Task: estimate the r2SCAN+D3(BJ) result for the neutral point defect V$_\text{As}$ (site 2 of 4) in Ga$_6$NAs$_4$Sb [Cm] (36-atom simulation cell, with respect to the elemental phases).
Answer: E$_f$ 1.90 eV

Task: estimate the r2SCAN+rVV10 result for NaLiReI$_6$ [P312] (remark: not the ground state).
Answer: average volume per atom 35.0 Å³ per atom

Q: What does PBEsol give for LaPtBi [P63mc]?
A: The C33 is 80.97 GPa, the C44 is 48.49 GPa, the Poisson's ratio (Hill) is 0.329, the longitudinal sound velocity v$_l$ (polycrystalline) is 3.273 km s⁻¹, the aggregate shear-wave velocity V$_S$ is 1.651 km s⁻¹ and the Debye temperature (elastic) is 187.4 K.

Q: What does r2SCAN+rVV10 give for HfZrTiN$_2$ [Cm] (remark: doubtful: it includes the strain energy of another functional's geometry)?
A: The enthalpy of formation is -1.74 eV/atom.

Q: What does r2SCAN give for Sr$_6$RhSb$_2$ [P$\bar{6}$2m]?
A: The mean density of states in a window of roughly ±0.2 eV centred on E$_F$ is 0.750 states/eV per atom.

Task: estimate the HSE06 result for Au$_6$Sn$_2$Bi [C2/c] (remark: doubtful: it includes the strain energy of another functional's geometry).
Answer: enthalpy of formation 0.00 eV/atom

Q: What does PBEsol give for the point defect I$_\text{Te}$ in AgCu$_2$SbTe$_4$ [I$\bar{4}$2m] (substituted fraction x = 1/20)?
A: The mean density of states in a window of roughly ±0.4 eV centred on E$_F$ is 0.383 states/eV per atom.

Q: What does LDA give for Sc$_2$CoSiGe(010) [C2/m] (5.9 Å slab) (remark: doubtful: it includes the strain energy of another functional's geometry)?
A: The surface energy is 2.23 J/m².